DFT results

Within HSE06, NaLiZrSe3 (space group C2/m) is found to have a shortest Se nearest-neighbour distance of 2.686 Å and a largest Se–ligand distance in the first coordination shell of 2.957 Å.
Within r²SCAN+D3(BJ), Ga₂InSeTe₂ (space group No. 8) is found to have a shortest Se nearest-neighbour distance of 2.461 Å and a largest Se–ligand distance in the first coordination shell of 2.661 Å.
Ca6S5Se (space group C2/m) was studied in r2SCAN, where its shortest Se nearest-neighbour distance equals 2.912 Å and its largest Se–ligand distance in the first coordination shell equals 2.916 Å.